First-principles data

r2SCAN meta-GGA gives Al2Y3Ge4 (C2/m, #12) a volume of 21.6 Å³ per atom. r2SCAN meta-GGA predicts that Y3AsSe2 (Immm, #71) has a field gradient Vzz (As) of 2.49 ×10²¹ V/m², a field gradient's asymmetry (As) of 0.45, a quadrupole coupling size (As) of 18.7 MHz, a highest NQR line (As) of 9.68 MHz, a field gradient Vzz (Se) of -1.51 ×10²¹ V/m² and a field gradient's asymmetry (Se) of 0.10. r2SCAN meta-GGA gives Pd7Zr (I4/mmm, #139) a reflectance (450 nm) of 56 %, a reflectance (550 nm) of 65 %, a reflectance (633 nm) of 64 % and a reflectance (650 nm) of 63 %. r2SCAN meta-GGA predicts that CoLa3Si3 (P-1, #2) has an energy of formation of -0.67 eV per atom. r2SCAN meta-GGA gives ordered LaHf0.5Zr0.5P2 (P2/m, #10) a permittivity at 633 nm (ε1) of 8.3 and a permittivity at 633 nm (ε2) of 6.8. r2SCAN meta-GGA predicts that ZnCu2O4 (Fd-3m, #227) has a shear modulus of 69.8 GPa, a Young's modulus of 186 GPa, a Poisson ratio of 0.33, a density of 6.03 g/cm³, a hydrostatic bulk modulus of 185 GPa and a universal anisotropy index of 0.40. r²SCAN+rVV10 predicts that Pu3Cl7F (Cm) has a sizes of spin moments (with spin-orbit coupling, Pu) of 4.57 μB and a net spin moment (with spin-orbit coupling) of 15.57 μB per formula unit. r2SCAN meta-GGA predicts that WFeIr2 (I4/mmm) has a net moment of 0.68 μB per atom. r²SCAN + SOC gives Mo2Sb2O11 (R-3m, #166) a valence spin splitting of 0.00 meV, a valence spin splitting coefficient α of 0.00 eV Å, a conduction spin splitting of 0.00 meV and a conduction spin splitting coefficient α of 0.00 eV Å. r2SCAN meta-GGA gives ScRa2O3Cl (P4/nmm, #129) a quadrupole coupling size (Cl) of 3.43 MHz and a highest NQR line (Cl) of 1.71 MHz. r²SCAN+U gives PuLi3Cl7 (Cm, #8) a net moment of 0.36 μB per atom. r²SCAN+rVV10 gives CrCu2Se4 (P-42m, #111) an electron mass (in the ab plane) of 3.3 m_e and an electron mass (along c) of 1.5 m_e.